1. periodic bulk crystal of GaF3 in R-3c, etch reaction GaF3(s) + Hacnac(g) → GaF2(acnac)(g) + HF(g) (acnac = 4-iminopent-2-en-2-olate): HSE06-D3(BJ)//r2SCAN+rVV10 (remark: only r2SCAN+rVV10 has a lab check's verdict) overall reaction energy per atom removed 1.38 eV